{"compound": "Al3 Hf12 Mg1", "space_group": "P4/mmm, No. 123", "system": "neutral Hfᵢ defect, relative to the pure elements, supercell of 32 atoms", "method": "r2SCAN+SOC", "remark": "doubtful: it includes the strain energy of another functional's geometry", "formation energy E_f [eV]": 4.92}
{"compound": "Cd2 Mg1 O4 Zn1", "space_group": "P2/m, No. 10", "system": "neutral V_Zn defect, relative to the pure elements, supercell of 32 atoms", "method": "DFT-LDA", "remark": "doubtful: it includes the strain energy of another functional's geometry", "formation energy E_f [eV]": 4.52}
{"compound": "Au2CuSn3", "space_group": "P312", "system": "neutral Cu vacancy, 36-atom cell, from the pure elements", "method": "SevenNet-l3i5 (machine-learned potential)", "formation energy E_f [eV]": 0.15}
{"compound": "Hf5 Ru6 Ta1", "space_group": "Immm, No. 71", "system": "neutral Ta_Hf defect (site 1 of 3), relative to the pure elements, supercell of 24 atoms", "method": "HSE", "remark": "doubtful: it includes the strain energy of another functional's geometry", "formation energy E_f [eV]": 1.29}
{"compound": "Ba8 Pt3 Rh1", "space_group": "R-3m, No. 166", "system": "neutral Oᵢ defect, relative to the pure elements, supercell of 24 atoms", "method": "r2SCAN+D3(BJ)-ATM", "formation energy E_f [eV]": -4.23}
{"compound": "Al2 As2 Ga5 Sb5", "space_group": "P1, No. 1", "system": "neutral V_Al defect (next to 4 Sb), relative to the pure elements, supercell of 28 atoms", "method": "PET-OMAD-S+D3(BJ) (machine-learned potential)", "formation energy E_f [eV]": 1.78}
{"compound": "Al1 C4 Hf1 Nb6", "space_group": "P-6m2, No. 187", "system": "neutral V_Nb defect (site 3 of 3), relative to the pure elements, supercell of 48 atoms", "method": "GGA-PBEsol", "formation energy E_f [eV]": 5.72}
{"compound": "S8 Ta2 V1 W1", "space_group": "P3m1, No. 156", "system": "neutral v_S defect (site 1 of 8), relative to the pure elements, supercell of 36 atoms", "method": "MACE-MPA-0 (machine-learned potential)", "remark": "doubtful: it includes the strain energy of another functional's geometry", "formation energy E_f [eV]": 2.43}
{"compound": "TaNbSi3C5", "space_group": "P3m1", "system": "neutral Li interstitial, 40-atom cell, from the pure elements", "method": "vdW-DF2", "remark": "doubtful: it includes the strain energy of another functional's geometry", "formation energy E_f [eV]": 1.32}
{"compound": "C8 Ta5 Ti3", "space_group": "C222, No. 21", "system": "neutral V_C defect (site 3 of 3), relative to the pure elements, supercell of 32 atoms", "method": "r²SCAN", "formation energy E_f [eV]": 0.92}
{"compound": "YSeF", "space_group": "P4/nmm", "system": "neutral F vacancy, 24-atom cell, from the pure elements", "method": "SevenNet-l3i5 (machine-learned potential)", "formation energy E_f [eV]": 5.64}
{"compound": "BaCaIr2N2", "space_group": "P-4m2", "system": "neutral N interstitial, 24-atom cell, from the pure elements", "method": "DFT-LDA", "remark": "doubtful: it includes the strain energy of another functional's geometry", "formation energy E_f [eV]": 0.03}
{"compound": "Hg2 Te7 Zn5", "space_group": "R3m, No. 160", "system": "neutral Teᵢ defect, relative to the pure elements, supercell of 42 atoms", "method": "r2SCAN+D3(BJ)-ATM", "remark": "doubtful: it includes the strain energy of another functional's geometry", "formation energy E_f [eV]": 2.01}
{"compound": "Co1 Mo2 Rh5", "space_group": "Amm2, No. 38", "system": "neutral Oᵢ defect, relative to the pure elements, supercell of 32 atoms", "method": "r²SCAN", "formation energy E_f [eV]": 0.32}
{"compound": "Mg1 O3 Sn2", "space_group": "Pmmn, No. 59", "system": "neutral V_Sn defect, relative to the pure elements, supercell of 24 atoms", "method": "rev-vdW-DF2", "remark": "doubtful: it includes the strain energy of another functional's geometry", "formation energy E_f [eV]": 2.40}
{"compound": "Cu6 Ga5 Hf3", "space_group": "C2/m, No. 12", "system": "neutral V_Cu defect (6-fold site), relative to the pure elements, supercell of 28 atoms", "method": "PET-MAD-S 1.6 (machine-learned potential)", "formation energy E_f [eV]": 0.94}
{"compound": "Pd3 V13", "space_group": "Amm2, No. 38", "system": "neutral v_V defect (site 2 of 7), V-rich limit, 32-atom supercell", "method": "HSE", "remark": "doubtful: it includes the strain energy of another functional's geometry", "formation energy E_f [eV]": 2.30}
{"compound": "S1 Sb1 Sc2", "space_group": "R3m, No. 160", "system": "neutral V_Sc defect (site 2 of 2), relative to the pure elements, supercell of 28 atoms", "method": "GGA-PBEsol", "formation energy E_f [eV]": 2.51}
{"compound": "Cs2KRhCl6", "space_group": "Fm-3m", "system": "neutral Cs vacancy, 40-atom cell, from the pure elements", "method": "DFT-LDA", "remark": "doubtful: it includes the strain energy of another functional's geometry", "formation energy E_f [eV]": 4.61}
{"compound": "Al1 Zn1", "space_group": "P4/nmm, No. 129", "system": "neutral Cᵢ defect, Al-rich limit, 32-atom supercell", "method": "r²SCAN", "remark": "doubtful", "formation energy E_f [eV]": 1.29}
{"compound": "Al1 Au4 Mg1 Sc2", "space_group": "R-3m, No. 166", "system": "neutral V_Mg defect, relative to the pure elements, supercell of 32 atoms", "method": "HSE", "remark": "doubtful: it includes the strain energy of another functional's geometry", "formation energy E_f [eV]": 1.90}
{"compound": "C5 Ta2 W1 Zr2", "space_group": "C2/m, No. 12", "system": "neutral Hᵢ defect, relative to the pure elements, supercell of 30 atoms", "method": "r2SCAN+SOC", "remark": "doubtful: it includes the strain energy of another functional's geometry", "formation energy E_f [eV]": 1.85}
{"compound": "Al6 Ta1 Ti5", "space_group": "Cmmm, No. 65", "system": "neutral V_Ti defect (next to 8 Al, 1 Ta and 3 Ti), relative to the pure elements, supercell of 36 atoms", "method": "optB88-vdW", "remark": "doubtful: it includes the strain energy of another functional's geometry", "formation energy E_f [eV]": 1.93}
{"compound": "C2 Se2 Ti3 Zr1", "space_group": "P3m1, No. 156", "system": "neutral Se_Ti defect (site 1 of 3), relative to the pure elements, supercell of 32 atoms", "method": "HSE", "remark": "doubtful: it includes the strain energy of another functional's geometry", "formation energy E_f [eV]": 6.19}